## the first transition state in the aqueous cleavage of the Si-O bond of Si(CH2OH)(OH)2-OSiH3 (a cluster model of a low-k film or a silane's monolayer) by water, 3 further explicit waters, in pure water, associative path; at this point: Si-O forms and 2 H transfers
ωB97M-V/SMD//B3LYP-D4 results
Wiberg index of the scissile Si–O bond to the leaving group: 0.52
IAO net charge q(Si) of the central atom: 1.75 e
IAO charge on the leaving O: -1.03 e
forming-bond Si–O Wiberg index: 0.51